Relaxed structures from a DFT study of Ru(acac)2(CO)2 adsorbed on Ru(10-15) precovered with 4.1 CH3 per nm²

They can include metastable forms and reference structures, such as a clean host or a free molecule. Learned potentials proposed many of the starting structures, and made any amorphous part.

A slab (C7H21Ru100), relaxed in rev-vdW-DF2 with the first 50 atoms held:
128
Lattice="14.2115 0 0 -6.4626 11.9131 0 0 0 22.5" pbc="T T F"
Ru 7.378 0.919 6
Ru 6.086 3.301 6
Ru 4.793 5.684 6
Ru 3.501 8.067 6
Ru 2.208 10.449 6
Ru 0.273 0.148 6.134
Ru -1.02 2.53 6.134
Ru -2.312 4.913 6.134
Ru -3.605 7.296 6.134
Ru -4.897 9.678 6.134
Ru 4.793 1.058 6.804
Ru 3.501 3.441 6.804
Ru 2.208 5.824 6.804
Ru 0.916 8.206 6.804
Ru -0.377 10.589 6.804
Ru 11.899 0.287 6.937
Ru 10.607 2.67 6.937
Ru 9.314 5.053 6.937
Ru 8.022 7.435 6.937
Ru 6.729 9.818 6.937
Ru 2.208 1.198 7.607
Ru 0.916 3.581 7.607
Ru -0.377 5.963 7.607
Ru -1.669 8.346 7.607
Ru -2.962 10.729 7.607
Ru 9.314 0.427 7.741
Ru 8.022 2.81 7.741
Ru 6.729 5.192 7.741
Ru 5.437 7.575 7.741
Ru 4.144 9.957 7.741
Ru -0.377 1.338 8.411
Ru -1.669 3.72 8.411
Ru -2.962 6.103 8.411
Ru -4.254 8.485 8.411
Ru -5.547 10.868 8.411
Ru 6.729 0.567 8.544
Ru 5.437 2.949 8.544
Ru 4.144 5.332 8.544
Ru 2.852 7.714 8.544
Ru 1.559 10.097 8.544
Ru 11.25 1.477 9.214
Ru 9.957 3.86 9.214
Ru 8.665 6.242 9.214
Ru 7.372 8.625 9.214
Ru 6.08 11.008 9.214
Ru 4.144 0.706 9.348
Ru 2.852 3.089 9.348
Ru 1.559 5.471 9.348
Ru 0.267 7.854 9.348
Ru -1.026 10.237 9.348
Ru 8.672 1.622 10.019
Ru 7.381 4.004 10.017
Ru 6.087 6.384 10.017
Ru 4.796 8.773 10.023
Ru 3.501 11.149 10.016
Ru 1.56 0.853 10.12
Ru 0.272 3.218 10.117
Ru -1.011 5.61 10.114
Ru -2.316 8.005 10.118
Ru -3.601 10.368 10.118
Ru 6.083 1.751 10.793
Ru 4.776 4.14 10.781
Ru 3.507 6.523 10.777
Ru 2.189 8.9 10.79
Ru 0.924 11.292 10.776
Ru 13.166 0.989 10.917
Ru 10.586 5.755 10.946
Ru 9.3 8.126 10.924
Ru 8.012 10.513 10.944
Ru 11.886 3.366 10.953
Ru 3.477 1.894 11.63
Ru 2.186 4.263 11.645
Ru 0.912 6.674 11.61
Ru -0.386 9.028 11.639
Ru -1.689 11.421 11.637
Ru 10.594 1.114 11.727
Ru 9.278 3.483 11.739
Ru 7.994 5.885 11.727
Ru 6.705 8.258 11.727
Ru 5.414 10.647 11.731
Ru -1.692 6.795 12.338
Ru -4.258 11.566 12.317
Ru 0.849 1.989 12.352
Ru -0.431 4.389 12.373
Ru -3.028 9.153 12.35
Ru 7.958 1.242 12.475
Ru 6.703 3.628 12.456
Ru 5.376 5.986 12.477
Ru 4.104 8.405 12.468
Ru 2.82 10.768 12.466
Ru 12.61 2.16 13.136
Ru 11.27 4.619 13.116
Ru 10.014 6.941 13.124
Ru 8.696 9.373 13.112
Ru 7.468 11.66 13.135
Ru 2.892 6.168 13.238
Ru 0.279 10.959 13.236
Ru 5.467 1.413 13.262
Ru 4.174 3.834 13.287
Ru 1.623 8.589 13.386
C -1.139 5.491 14.269
H -0.106 5.047 14.371
H -0.993 6.597 14.409
C 9.805 5.665 14.809
H 10.139 4.58 14.868
C 7.792 10.516 14.93
C 4.757 2.693 15.023
H 8.716 5.596 14.966
C 11.921 1.738 15.054
H 10.85 1.982 15.135
H -1.703 5.133 15.149
H 2.918 6.332 15.142
C 2.297 7.318 15.061
H 8.417 9.569 15.097
C 0.98 9.869 15.065
H 0.52 10.937 15.137
H 5.479 1.826 15.221
H 12.073 0.685 15.334
H 6.786 10.257 15.299
H 3.795 2.402 15.476
H 5.23 3.514 15.589
H 10.299 6.191 15.644
H 1.364 7.069 15.594
H 0.262 9.242 15.618
H -5.93 11.251 15.588
H 12.513 2.388 15.725
H 2.912 7.992 15.672
H 1.897 10.01 15.652

A slab (C7H21Ru100), relaxed in rev-vdW-DF2 with the first 50 atoms held:
128
Lattice="14.2115 0 0 -6.4626 11.9131 0 0 0 22.5" pbc="T T F"
Ru 7.378 0.919 6
Ru 6.086 3.301 6
Ru 4.793 5.684 6
Ru 3.501 8.067 6
Ru 2.208 10.449 6
Ru 0.273 0.148 6.134
Ru -1.02 2.53 6.134
Ru -2.312 4.913 6.134
Ru -3.605 7.296 6.134
Ru -4.897 9.678 6.134
Ru 4.793 1.058 6.804
Ru 3.501 3.441 6.804
Ru 2.208 5.824 6.804
Ru 0.916 8.206 6.804
Ru -0.377 10.589 6.804
Ru 11.899 0.287 6.937
Ru 10.607 2.67 6.937
Ru 9.314 5.053 6.937
Ru 8.022 7.435 6.937
Ru 6.729 9.818 6.937
Ru 2.208 1.198 7.607
Ru 0.916 3.581 7.607
Ru -0.377 5.963 7.607
Ru -1.669 8.346 7.607
Ru -2.962 10.729 7.607
Ru 9.314 0.427 7.741
Ru 8.022 2.81 7.741
Ru 6.729 5.192 7.741
Ru 5.437 7.575 7.741
Ru 4.144 9.957 7.741
Ru -0.377 1.338 8.411
Ru -1.669 3.72 8.411
Ru -2.962 6.103 8.411
Ru -4.254 8.485 8.411
Ru -5.547 10.868 8.411
Ru 6.729 0.567 8.544
Ru 5.437 2.949 8.544
Ru 4.144 5.332 8.544
Ru 2.852 7.714 8.544
Ru 1.559 10.097 8.544
Ru 11.25 1.477 9.214
Ru 9.957 3.86 9.214
Ru 8.665 6.242 9.214
Ru 7.372 8.625 9.214
Ru 6.08 11.008 9.214
Ru 4.144 0.706 9.348
Ru 2.852 3.089 9.348
Ru 1.559 5.471 9.348
Ru 0.267 7.854 9.348
Ru -1.026 10.237 9.348
Ru 8.67 1.623 10.013
Ru 7.385 4.007 10.013
Ru 6.085 6.382 10.012
Ru 4.796 8.772 10.022
Ru 3.502 11.15 10.015
Ru 1.561 0.856 10.123
Ru 0.269 3.217 10.118
Ru -1.012 5.612 10.114
Ru -2.316 8.008 10.118
Ru -3.607 10.369 10.117
Ru 6.087 1.752 10.793
Ru 4.787 4.153 10.788
Ru 3.503 6.524 10.779
Ru 2.184 8.899 10.79
Ru 0.918 11.292 10.777
Ru 13.176 0.99 10.938
Ru 10.589 5.756 10.944
Ru 9.292 8.117 10.903
Ru 8.018 10.504 10.944
Ru 11.884 3.365 10.957
Ru 3.468 1.882 11.646
Ru 2.171 4.269 11.639
Ru 0.913 6.674 11.61
Ru -0.385 9.029 11.635
Ru -1.696 11.406 11.634
Ru 10.586 1.115 11.729
Ru 9.282 3.487 11.731
Ru 8.001 5.895 11.716
Ru 6.712 8.261 11.73
Ru 5.403 10.642 11.729
Ru -1.696 6.803 12.34
Ru -4.261 11.563 12.321
Ru 0.854 2.007 12.354
Ru -0.436 4.393 12.375
Ru -3.052 9.153 12.354
Ru 7.999 1.215 12.462
Ru 6.677 3.618 12.501
Ru 5.379 6.046 12.464
Ru 4.103 8.399 12.467
Ru 2.813 10.776 12.464
Ru 12.605 2.167 13.139
Ru 11.262 4.625 13.116
Ru 10.002 6.94 13.122
Ru 8.694 9.415 13.136
Ru 7.428 11.684 13.107
Ru 5.462 1.43 13.232
Ru 4.174 3.8 13.228
Ru 2.881 6.17 13.24
Ru 0.272 10.955 13.237
Ru 1.626 8.592 13.392
C -1.139 5.496 14.267
H -0.105 5.055 14.376
H -0.995 6.602 14.405
C 5.882 3.189 14.61
H 6.864 3.72 14.721
C 9.808 5.697 14.831
H 10.13 4.61 14.892
C 7.924 10.264 14.94
C 11.85 1.736 15.034
H 8.72 5.651 15
H 10.819 2.112 15.126
H -1.705 5.138 15.146
H 2.959 6.359 15.135
C 2.323 7.337 15.064
C 0.957 9.855 15.066
H 0.48 10.917 15.134
H 7.514 11.315 15.111
H 6.001 2.227 15.182
H 5.139 3.816 15.178
H 11.852 0.66 15.266
H 7.147 9.577 15.309
H 1.403 7.08 15.615
H 0.236 9.219 15.608
H -5.396 10.246 15.587
H 12.516 2.273 15.735
H 10.317 6.225 15.655
H 2.943 8.017 15.665
H 1.861 10.007 15.672

A slab (C7H21Ru100), relaxed in rev-vdW-DF2 with the first 50 atoms held:
128
Lattice="14.2115 0 0 -6.4626 11.9131 0 0 0 22.5" pbc="T T F"
Ru 7.378 0.919 6
Ru 6.086 3.301 6
Ru 4.793 5.684 6
Ru 3.501 8.067 6
Ru 2.208 10.449 6
Ru 0.273 0.148 6.134
Ru -1.02 2.53 6.134
Ru -2.312 4.913 6.134
Ru -3.605 7.296 6.134
Ru -4.897 9.678 6.134
Ru 4.793 1.058 6.804
Ru 3.501 3.441 6.804
Ru 2.208 5.824 6.804
Ru 0.916 8.206 6.804
Ru -0.377 10.589 6.804
Ru 11.899 0.287 6.937
Ru 10.607 2.67 6.937
Ru 9.314 5.053 6.937
Ru 8.022 7.435 6.937
Ru 6.729 9.818 6.937
Ru 2.208 1.198 7.607
Ru 0.916 3.581 7.607
Ru -0.377 5.963 7.607
Ru -1.669 8.346 7.607
Ru -2.962 10.729 7.607
Ru 9.314 0.427 7.741
Ru 8.022 2.81 7.741
Ru 6.729 5.192 7.741
Ru 5.437 7.575 7.741
Ru 4.144 9.957 7.741
Ru -0.377 1.338 8.411
Ru -1.669 3.72 8.411
Ru -2.962 6.103 8.411
Ru -4.254 8.485 8.411
Ru -5.547 10.868 8.411
Ru 6.729 0.567 8.544
Ru 5.437 2.949 8.544
Ru 4.144 5.332 8.544
Ru 2.852 7.714 8.544
Ru 1.559 10.097 8.544
Ru 11.25 1.477 9.214
Ru 9.957 3.86 9.214
Ru 8.665 6.242 9.214
Ru 7.372 8.625 9.214
Ru 6.08 11.008 9.214
Ru 4.144 0.706 9.348
Ru 2.852 3.089 9.348
Ru 1.559 5.471 9.348
Ru 0.267 7.854 9.348
Ru -1.026 10.237 9.348
Ru 8.681 1.621 10.02
Ru 7.382 4.002 10.016
Ru 6.088 6.384 10.017
Ru 4.795 8.773 10.023
Ru 3.499 11.145 10.015
Ru 1.559 0.848 10.117
Ru 0.268 3.225 10.119
Ru -1.015 5.606 10.113
Ru -2.322 7.998 10.111
Ru -3.599 10.37 10.123
Ru 6.066 1.744 10.807
Ru 4.774 4.138 10.787
Ru 3.509 6.524 10.779
Ru 2.193 8.898 10.79
Ru 0.93 11.286 10.775
Ru 13.164 0.991 10.93
Ru 10.594 5.758 10.947
Ru 9.295 8.13 10.921
Ru 8.01 10.514 10.944
Ru 11.894 3.358 10.951
Ru 3.457 1.881 11.621
Ru 2.188 4.26 11.642
Ru 0.895 6.672 11.636
Ru -0.401 9.026 11.633
Ru -1.702 11.426 11.638
Ru 10.606 1.112 11.715
Ru 9.3 3.499 11.715
Ru 8 5.885 11.733
Ru 6.707 8.258 11.727
Ru 5.413 10.648 11.73
Ru -0.42 4.394 12.348
Ru -1.671 6.805 12.31
Ru -4.268 11.562 12.318
Ru 0.856 1.991 12.351
Ru 6.681 3.665 12.45
Ru -3.028 9.144 12.351
Ru 7.974 1.242 12.502
Ru 5.388 5.99 12.475
Ru 4.102 8.404 12.466
Ru 2.817 10.744 12.469
Ru 12.62 2.218 13.142
Ru 11.275 4.624 13.112
Ru 10.061 6.919 13.137
Ru 8.689 9.367 13.113
Ru 7.472 11.661 13.137
Ru 2.893 6.159 13.24
Ru 0.263 10.899 13.215
Ru 5.54 1.422 13.3
Ru 4.152 3.833 13.274
Ru 1.61 8.559 13.382
H 8.361 1.541 14.41
C 7.244 1.703 14.658
C 4.255 2.464 14.93
C 10.302 5.782 14.933
C 7.727 10.501 14.925
H 4.363 1.344 15.032
C 11.867 1.795 15.039
H 7.218 2.735 15.049
H 3.163 2.606 15.072
H 10.948 4.856 15.109
H 3.128 6.452 15.118
C 2.422 7.377 15.058
H 8.338 9.545 15.092
C 0.675 9.66 15.056
H 0.001 10.591 15.13
H 11.749 0.709 15.177
H 10.896 2.284 15.213
H 9.293 5.507 15.278
H 6.713 10.247 15.27
H 0.008 8.867 15.431
H 7.086 0.99 15.483
H -3.451 6.529 15.602
H 3.028 8.116 15.602
H -6.001 11.223 15.603
H 12.619 2.186 15.747
H 4.824 2.943 15.742
H 1.546 7.082 15.655
H 1.479 9.863 15.777

A slab (C7H21Ru100), relaxed in rev-vdW-DF2 with the first 50 atoms held:
128
Lattice="14.2115 0 0 -6.4626 11.9131 0 0 0 22.5" pbc="T T F"
Ru 7.378 0.919 6
Ru 6.086 3.301 6
Ru 4.793 5.684 6
Ru 3.501 8.067 6
Ru 2.208 10.449 6
Ru 0.273 0.148 6.134
Ru -1.02 2.53 6.134
Ru -2.312 4.913 6.134
Ru -3.605 7.296 6.134
Ru -4.897 9.678 6.134
Ru 4.793 1.058 6.804
Ru 3.501 3.441 6.804
Ru 2.208 5.824 6.804
Ru 0.916 8.206 6.804
Ru -0.377 10.589 6.804
Ru 11.899 0.287 6.937
Ru 10.607 2.67 6.937
Ru 9.314 5.053 6.937
Ru 8.022 7.435 6.937
Ru 6.729 9.818 6.937
Ru 2.208 1.198 7.607
Ru 0.916 3.581 7.607
Ru -0.377 5.963 7.607
Ru -1.669 8.346 7.607
Ru -2.962 10.729 7.607
Ru 9.314 0.427 7.741
Ru 8.022 2.81 7.741
Ru 6.729 5.192 7.741
Ru 5.437 7.575 7.741
Ru 4.144 9.957 7.741
Ru -0.377 1.338 8.411
Ru -1.669 3.72 8.411
Ru -2.962 6.103 8.411
Ru -4.254 8.485 8.411
Ru -5.547 10.868 8.411
Ru 6.729 0.567 8.544
Ru 5.437 2.949 8.544
Ru 4.144 5.332 8.544
Ru 2.852 7.714 8.544
Ru 1.559 10.097 8.544
Ru 11.25 1.477 9.214
Ru 9.957 3.86 9.214
Ru 8.665 6.242 9.214
Ru 7.372 8.625 9.214
Ru 6.08 11.008 9.214
Ru 4.144 0.706 9.348
Ru 2.852 3.089 9.348
Ru 1.559 5.471 9.348
Ru 0.267 7.854 9.348
Ru -1.026 10.237 9.348
Ru 8.669 1.622 10.011
Ru 7.389 4.006 10.015
Ru 6.086 6.383 10.013
Ru 4.792 8.771 10.018
Ru 3.5 11.148 10.016
Ru 1.569 0.856 10.119
Ru 0.263 3.233 10.118
Ru -1.018 5.603 10.116
Ru -2.317 8.005 10.116
Ru -3.603 10.371 10.118
Ru 6.09 1.754 10.791
Ru 4.786 4.154 10.788
Ru 3.502 6.525 10.778
Ru 2.185 8.897 10.791
Ru 0.917 11.297 10.778
Ru 11.885 3.351 10.916
Ru 10.599 5.75 10.942
Ru 9.295 8.127 10.925
Ru 8.011 10.501 10.945
Ru 13.176 0.979 10.95
Ru 3.485 1.894 11.628
Ru 2.171 4.271 11.639
Ru 0.89 6.667 11.636
Ru -0.387 9.035 11.631
Ru -1.697 11.406 11.64
Ru 10.584 1.127 11.729
Ru 9.308 3.498 11.723
Ru 7.994 5.889 11.725
Ru 6.703 8.259 11.725
Ru 5.389 10.636 11.735
Ru -1.669 6.81 12.311
Ru -3.031 9.15 12.349
Ru -4.285 11.554 12.347
Ru 0.851 2.011 12.376
Ru -0.456 4.389 12.354
Ru 8.004 1.212 12.463
Ru 6.682 3.628 12.499
Ru 5.377 6.052 12.462
Ru 4.099 8.397 12.467
Ru 2.812 10.772 12.468
Ru 12.558 2.242 13.136
Ru 11.261 4.67 13.134
Ru 10.003 6.937 13.113
Ru 8.692 9.373 13.123
Ru 7.426 11.691 13.114
Ru 5.47 1.435 13.228
Ru 4.186 3.802 13.227
Ru 2.87 6.163 13.24
Ru 0.274 10.963 13.241
Ru 1.617 8.584 13.392
C 1.384 0.81 14.272
H 2.393 0.34 14.422
H 1.572 1.92 14.37
C 5.888 3.195 14.608
H 6.869 3.73 14.711
C 7.496 9.876 14.803
C 10.471 5.549 14.93
H 6.842 9 14.945
H 6.77 10.749 14.863
C 11.826 1.893 15.054
H 2.947 6.357 15.135
H 10.015 6.588 15.096
C 2.317 7.338 15.066
C 0.923 9.839 15.065
H 0.433 10.895 15.142
H 0.775 0.537 15.153
H 11.531 0.838 15.164
H 6.014 2.233 15.179
H 5.149 3.82 15.182
H 10.964 2.533 15.295
H 9.709 4.846 15.303
H -2.857 5.561 15.588
H 1.392 7.082 15.607
H 0.199 9.187 15.582
H 8.2 9.996 15.645
H 12.666 2.129 15.734
H 2.939 8.016 15.667
H 1.818 9.987 15.684

A slab (C19H35O6Ru101), relaxed in rev-vdW-DF2 with the first 50 atoms held:
161
Lattice="14.2115 0 0 -6.4626 11.9131 0 0 0 27.5" pbc="T T F"
Ru 7.378 0.919 6
Ru 6.086 3.301 6
Ru 4.793 5.684 6
Ru 3.501 8.067 6
Ru 2.208 10.449 6
Ru 0.273 0.148 6.134
Ru -1.02 2.53 6.134
Ru -2.312 4.913 6.134
Ru -3.605 7.296 6.134
Ru -4.897 9.678 6.134
Ru 4.793 1.058 6.803
Ru 3.501 3.441 6.803
Ru 2.208 5.824 6.803
Ru 0.916 8.206 6.803
Ru -0.377 10.589 6.803
Ru 11.899 0.287 6.937
Ru 10.607 2.67 6.937
Ru 9.314 5.053 6.937
Ru 8.022 7.435 6.937
Ru 6.729 9.818 6.937
Ru 2.208 1.198 7.607
Ru 0.916 3.581 7.607
Ru -0.377 5.963 7.607
Ru -1.669 8.346 7.607
Ru -2.962 10.729 7.607
Ru 9.314 0.427 7.741
Ru 8.022 2.81 7.741
Ru 6.729 5.192 7.741
Ru 5.437 7.575 7.741
Ru 4.144 9.957 7.741
Ru -0.377 1.338 8.41
Ru -1.669 3.72 8.41
Ru -2.962 6.103 8.41
Ru -4.254 8.485 8.41
Ru -5.547 10.868 8.41
Ru 6.729 0.567 8.544
Ru 5.437 2.949 8.544
Ru 4.144 5.332 8.544
Ru 2.852 7.714 8.544
Ru 1.559 10.097 8.544
Ru 11.25 1.477 9.214
Ru 9.957 3.86 9.214
Ru 8.665 6.242 9.214
Ru 7.372 8.625 9.214
Ru 6.08 11.008 9.214
Ru 4.144 0.706 9.348
Ru 2.852 3.089 9.348
Ru 1.559 5.471 9.348
Ru 0.267 7.854 9.348
Ru -1.026 10.237 9.348
Ru 8.667 1.618 10.015
Ru 7.38 4 10.019
Ru 6.086 6.39 10.008
Ru 4.793 8.761 10.008
Ru 3.494 11.145 10.003
Ru 1.564 0.837 10.134
Ru 0.261 3.241 10.12
Ru -1.023 5.613 10.122
Ru -2.32 7.997 10.133
Ru -3.605 10.379 10.127
Ru 6.07 1.748 10.818
Ru 4.778 4.128 10.78
Ru 3.494 6.514 10.802
Ru 2.212 8.918 10.774
Ru 0.904 11.288 10.783
Ru 13.173 0.979 10.893
Ru 11.869 3.385 10.917
Ru 10.597 5.735 10.924
Ru 9.308 8.136 10.928
Ru 8.01 10.519 10.941
Ru 3.476 1.887 11.626
Ru 2.167 4.243 11.604
Ru 0.904 6.627 11.639
Ru -0.41 9.036 11.61
Ru -1.682 11.429 11.623
Ru 10.587 1.119 11.7
Ru 9.297 3.488 11.734
Ru 8.015 5.896 11.699
Ru 5.418 10.654 11.739
Ru 6.714 8.262 11.752
Ru 0.821 2.044 12.326
Ru -0.421 4.429 12.319
Ru -1.685 6.761 12.324
Ru 4.128 8.389 12.443
Ru -2.986 9.179 12.373
Ru 7.967 1.275 12.461
Ru 6.671 3.612 12.518
Ru 5.422 6.012 12.489
Ru 2.77 10.816 12.51
Ru -4.322 11.543 12.52
Ru 12.495 2.23 13.072
Ru 10.001 6.902 13.076
Ru 8.615 9.265 13.128
Ru 7.235 11.726 13.121
Ru 1.587 8.524 13.212
Ru 5.434 1.417 13.319
Ru 4.203 3.829 13.256
Ru 11.34 4.614 13.28
Ru 2.809 6.226 13.313
Ru 0.24 10.854 13.321
C 1.945 0.719 14.106
O -2.355 9.807 14.348
O 1.487 1.83 14.413
C 6.04 4.797 14.387
H 7.087 4.405 14.511
H 6.129 5.918 14.499
H -0.909 7.539 14.525
C 3.17 11.318 14.559
H 9.922 0.464 14.66
C -1.079 9.687 14.819
H 3 3.559 14.861
C 2.848 4.688 14.88
C 2.894 7.673 14.941
H 4.025 10.694 14.855
H 12.603 2.358 15.009
C 11.956 3.31 14.967
H 1.751 4.741 15.011
C 10.532 5.774 14.963
H 10.069 6.834 15
H 2.429 8.729 14.965
O 4.457 0.692 15.129
H 7.635 7.701 15.083
H 6.211 10.331 15.141
C 6.543 11.378 15.071
H 3.951 7.906 15.17
O -5.012 9.686 15.241
H 2.328 11.11 15.233
C 5.737 0.275 15.345
H 5.461 4.439 15.255
C -0.779 8.3 15.321
Ru -3.582 11.233 15.28
H 12.18 0.119 15.378
H 9.775 5.133 15.446
C -0.375 10.791 15.395
H 11.03 3.038 15.498
H -1.65 3.995 15.579
H -2.816 5.906 15.631
H 0.24 8.213 15.724
H 7.407 11.537 15.734
H 3.364 5.077 15.771
H 2.442 7.166 15.809
H 6.351 2.259 15.952
H 7.62 1.015 16.127
C 7.769 8.015 16.134
H -1.499 8.051 16.122
H 0.457 10.53 16.056
C 6.543 1.211 16.22
C 8.976 8.899 16.259
H 6.872 8.591 16.419
C 1.943 0.32 16.521
H 7.841 7.13 16.779
O -2.686 10.416 17.019
H 6.239 1.066 17.274
O 1.431 0.9 17.383
C -4.46 8.843 17.418
C -3.26 9.523 17.727
H 9.409 8.129 18.167
H -1.515 8.85 18.769
C -2.539 9.18 19.006
H -3.047 8.396 19.579
H -2.449 10.086 19.624

A slab (C19H35O6Ru101), relaxed in rev-vdW-DF2 with the first 50 atoms held:
161
Lattice="14.2115 0 0 -6.4626 11.9131 0 0 0 27.5" pbc="T T F"
Ru 7.378 0.919 6
Ru 6.086 3.301 6
Ru 4.793 5.684 6
Ru 3.501 8.067 6
Ru 2.208 10.449 6
Ru 0.273 0.148 6.134
Ru -1.02 2.53 6.134
Ru -2.312 4.913 6.134
Ru -3.605 7.296 6.134
Ru -4.897 9.678 6.134
Ru 4.793 1.058 6.803
Ru 3.501 3.441 6.803
Ru 2.208 5.824 6.803
Ru 0.916 8.206 6.803
Ru -0.377 10.589 6.803
Ru 11.899 0.287 6.937
Ru 10.607 2.67 6.937
Ru 9.314 5.053 6.937
Ru 8.022 7.435 6.937
Ru 6.729 9.818 6.937
Ru 2.208 1.198 7.607
Ru 0.916 3.581 7.607
Ru -0.377 5.963 7.607
Ru -1.669 8.346 7.607
Ru -2.962 10.729 7.607
Ru 9.314 0.427 7.741
Ru 8.022 2.81 7.741
Ru 6.729 5.192 7.741
Ru 5.437 7.575 7.741
Ru 4.144 9.957 7.741
Ru -0.377 1.338 8.41
Ru -1.669 3.72 8.41
Ru -2.962 6.103 8.41
Ru -4.254 8.485 8.41
Ru -5.547 10.868 8.41
Ru 6.729 0.567 8.544
Ru 5.437 2.949 8.544
Ru 4.144 5.332 8.544
Ru 2.852 7.714 8.544
Ru 1.559 10.097 8.544
Ru 11.25 1.477 9.214
Ru 9.957 3.86 9.214
Ru 8.665 6.242 9.214
Ru 7.372 8.625 9.214
Ru 6.08 11.008 9.214
Ru 4.144 0.706 9.348
Ru 2.852 3.089 9.348
Ru 1.559 5.471 9.348
Ru 0.267 7.854 9.348
Ru -1.026 10.237 9.348
Ru 8.672 1.623 10.012
Ru 7.38 3.998 10.017
Ru 6.082 6.39 10.008
Ru 4.796 8.758 9.997
Ru 3.501 11.142 10.018
Ru 1.567 0.834 10.128
Ru 0.27 3.243 10.123
Ru -1.011 5.614 10.121
Ru -2.322 8.002 10.124
Ru -3.6 10.378 10.126
Ru 6.057 1.742 10.809
Ru 4.779 4.127 10.786
Ru 3.503 6.52 10.796
Ru 2.208 8.903 10.788
Ru 0.895 11.286 10.779
Ru 13.159 0.971 10.919
Ru 11.86 3.37 10.932
Ru 10.591 5.753 10.935
Ru 9.304 8.127 10.934
Ru 8.007 10.522 10.931
Ru 3.481 1.88 11.624
Ru 2.173 4.261 11.619
Ru -0.419 9.029 11.595
Ru -1.68 11.439 11.608
Ru 9.292 3.512 11.716
Ru 8.019 5.902 11.694
Ru 0.898 6.639 11.651
Ru 6.719 8.262 11.74
Ru 5.439 10.636 11.723
Ru 10.549 1.093 11.764
Ru 0.847 2.035 12.309
Ru -1.699 6.802 12.307
Ru -0.447 4.405 12.35
Ru -2.992 9.173 12.389
Ru 7.995 1.262 12.467
Ru 6.659 3.604 12.507
Ru 5.439 5.981 12.487
Ru 4.102 8.379 12.487
Ru 2.766 10.816 12.486
Ru -4.326 11.542 12.516
Ru 12.552 2.215 13.116
Ru 11.281 4.604 13.148
Ru 10.072 6.909 13.117
Ru 8.603 9.275 13.127
Ru 7.272 11.744 13.12
Ru 1.622 8.539 13.223
Ru 5.444 1.396 13.344
Ru 4.2 3.816 13.261
Ru 2.833 6.194 13.288
Ru 0.24 10.816 13.309
C 9.693 0.679 13.869
C 1.956 0.731 14.099
H 10.641 1.229 14.117
O -2.338 9.843 14.348
H 8.883 1.289 14.372
O 1.527 1.856 14.397
C 6.062 4.767 14.393
H 3.295 11.619 14.431
C -1.131 3.936 14.545
H -0.112 4.403 14.504
H 7.094 4.351 14.533
H 6.165 5.883 14.517
H -0.958 7.599 14.57
C 3.366 8.121 14.62
H 4.37 8.643 14.564
C 9.874 5.691 14.845
C -1.037 9.752 14.791
H 2.985 3.591 14.937
H 10.197 4.594 14.88
C 2.857 4.715 14.915
H 8.792 5.617 15.035
H 5.618 10.796 15.026
C 6.399 11.572 15.032
O 4.417 0.726 15.134
H -0.963 2.956 15.065
H 1.771 4.814 15.091
H 7.624 7.674 15.091
H 5.457 4.403 15.241
H -1.718 4.569 15.233
H 3.53 7.223 15.247
H 2.719 8.822 15.202
O -5.023 9.686 15.213
C -0.717 8.376 15.32
Ru -3.596 11.237 15.273
C 5.713 0.36 15.35
H 12.429 0.59 15.436
C -0.346 10.88 15.367
H 0.345 8.272 15.6
H 10.384 6.189 15.688
H 7.226 11.262 15.692
H 3.41 5.125 15.776
H 0.479 10.635 16.045
H 6.263 2.336 16.052
C 7.665 8.115 16.104
H -1.337 8.171 16.213
H 6.79 8.782 16.192
C 8.912 8.934 16.245
H 7.54 1.102 16.251
C 6.456 1.282 16.293
C 1.871 0.293 16.493
H 7.598 7.324 16.861
O -2.721 10.397 17.015
O 1.302 0.85 17.334
H 6.107 1.095 17.326
C -4.541 8.872 17.413
C -3.322 9.521 17.722
H 9.296 8.187 18.173
H -1.566 8.963 18.813
C -2.626 9.176 19.015
H -3.082 8.32 19.525
H -2.657 10.051 19.682
